DFT results

Formula  Symmetry  Functional  VRH shear modulus G [GPa]  Modulus of elasticity (Hill average) [GPa]  Highest phonon frequency at q = 0 for the cell used in the calculation [cm^-1]  Energy of mixing ΔE_mix (reference states: LiAgIn2S4 and LiAgIn2Se4, both in space group I-4) [meV atom⁻¹]  Poisson's ratio (Hill)  Longitudinal sound speed in the polycrystalline material [km s⁻¹]
LiAgIn2Se3S  P1, triclinic  MACE-MPA-0+D3(BJ) (machine-learned potential)  12.94  35.29  393.6  2.684  0.363  3.489